Ca₂TeCl₂ (P-3m1)
functional: r2SCAN
volume: 28.2 A^3/atom

Ti2MnRh2CuGa2 (P-4m2), neutral Ga vacancy, 32-atom cell
functional: PBEsol
average DOS within approximately ±0.4 eV of the Fermi level: 0.559 states/eV per atom

(110) Y₅PdAl₄ surface (P4/mmm), 5.0 Å film
functional: r²SCAN+SOC
average DOS within approximately ±0.2 eV of the Fermi level: 0.761 states/eV per atom

Zr3Ti2N5 (Immm), (010) surface, 8.9 Å film
functional: PBEsol
average DOS within approximately ±0.2 eV of the Fermi level: 0.478 states/eV per atom

LuScS₂Br₂, neutral Lu on the Sc site (LuSc) in a sheet, 36-atom cell
functional: r2SCAN
remark: doubtful
IP: 7.05 eV

beta-germanium nitride (P6₃/m), Ag dopant on a Ge site (AgGe), 8.33% Ag
functional: HSE06
remark: doubtful
computed largest eigenvalue gap in the neighborhood of the Fermi level: 1.338 eV

Ba₂Al₄Si₃Ge (P-4m2), neutral Al vacancy (VAl) (site 1 of 3), 30-atom cell, from the pure elements
functional: r2SCAN
formation energy E_f: -0.27 eV

zirconia (P4₂/nmc), Pd dopant on a Zr site (PdZr), 1 in 16
functional: rVV10
remark: doubtful: it includes the strain energy of another functional's geometry
substitution energy E_sub: 10.58 eV

NbMo₃As₆ (Cm), neutral Nb on the Mo site (NbMo) (next to 6 As), 30-atom cell
functional: optB88-vdW
average DOS within approximately ±0.4 eV of the Fermi level: 0.445 states/eV per atom

(010) TlCdBr₃ surface (Pnma), 8.2 Å film
functional: HISS
remark: doubtful: a label or description may not fit the structure that was computed
IP: 7.49 eV

Y₄SnTe₄ (C2/m)
functional: PET-MAD-S 1.6 (machine-learned potential)
ΔH_f: -1.53 eV/atom

YVSe₄ (I4₁/a)
functional: LDA
ΔH_f: -0.92 eV/atom

Cu₂GaBSeS₃ (Cc)
functional: PET-MAD-S 1.6 (machine-learned potential)
ΔH_f: -0.50 eV/atom

Mg₂GaPN₄ (Pmn2₁)
functional: PBEsol
remark: doubtful
hole effective mass (harmonic mean over directions): 1.492 mₑ

ScZr₈, thin film exposing the (001) face, about 9 Å thick, with Hf for the outermost Sc
functional: PBEsol
average DOS within approximately ±0.2 eV of the Fermi level: 2.011 states/eV per atom

Y3MnAlPS6 (P1), middle pair
functional: r2SCAN
remark: not the ground state
net μ_spin per cell: 8 μ_B
maximum site-projected spin moment: 3.862 μ_B
defect pairing energy (negative when pairing is favourable): 0.693 eV

CsMnBiCl6 (P312), (11-20) surface, 6.8 Å film
functional: PBEsol
net magnetization: 0.56 μB/atom

Au₄InGa₂ (R-3m)
functional: PBEsol
lowest optical phonon frequency at Γ (imaginary shown as negative): 35.06 cm⁻¹

ZrTiI₅Br (Cm)
functional: LDA
remark: doubtful: the k-mesh, or the interpolation on it, may be too coarse
net magnetization: 0.09 μB/atom

Sc₃GeN₂ (P6₃/mmc), C dopant on a N site (CN), 1 in 12
functional: HSE03
average DOS within approximately ±0.4 eV of the Fermi level: 0.192 states/eV per atom

Cu2HfSe2Te (C2/m)
functional: optB88-vdW
average electron effective mass: 0.88 mₑ

titanite-type CaGe₂O₅ (C2/c), Ga dopant on a Ge site (GaGe) (6-fold site), 1 in 8
functional: PBEsol
net μ_spin per cell: 1 μ_B
maximum site-projected spin moment: 0.225 μ_B

(10-11) Mo₂Al surface (P-3m1), 11.0 Å film
functional: r²SCAN+SOC
remark: doubtful: it includes the strain energy of another functional's geometry
surface energy σ: 2.53 J m⁻²

La₄CoBiSb (Amm2)
functional: PBEsol
D_calc: 7.779 g/cm^3
average nearest-neighbour interatomic distance: 2.868 Å
cell length a: 4.796 Å
b lattice parameter: 5.116 Å
lattice parameter c: 16.45 Å
average distance between Bi and its 16 nearest neighbours: 3.824 Å

Pb₂HgSnSe₄ (P2/m)
functional: r²SCAN-L
average DOS within approximately ±0.4 eV of the Fermi level: 0.181 states/eV per atom

Ti₄Ag₂Al₉Fe (Cmmm), middle pair
functional: r2SCAN
average DOS within approximately ±0.4 eV of the Fermi level: 0.447 states/eV per atom
degree of spin polarisation around E_F: -3.72 %
net μ_spin per cell: 3.664 μ_B
maximum site-projected spin moment: 2.660 μ_B

Ba₃NbTi₂O₉ (P-3m1), neutral Nb on the Ba site (NbBa) (site 1 of 2), 30-atom cell, from the pure elements
functional: r2SCAN
formation energy E_f: 5.71 eV

Mg₂CdZnO₄ (P-4m2), Ga dopant on a Zn site (GaZn), 1 in 8
functional: LDA
remark: doubtful: it includes the strain energy of another functional's geometry
substitution energy E_sub: -0.52 eV

HgSnBi2, (11-20) film, about 9 Å thick ({110} on the underlying cubic axes), with Mg for the outermost Hg
functional: HISS
remark: doubtful
average DOS within approximately ±0.2 eV of the Fermi level: 0.451 states/eV per atom

Cs₄BeP₂ (R-3m), neutral Be vacancy (VBe), 28-atom cell, from the pure elements
functional: WC
remark: doubtful: it includes the strain energy of another functional's geometry
formation energy E_f: 1.42 eV

(100) MgGa₂Al₂ surface (I4/mmm), 4.1 Å film
functional: PBEsol+D3
remark: doubtful
average DOS within approximately ±0.2 eV of the Fermi level: 0.408 states/eV per atom

(11-20) BaGaGeH surface (P3m1), 10.8 Å film
functional: HISS+SOC
computed smallest valence-to-conduction band gap at the same k-point: 1.317 eV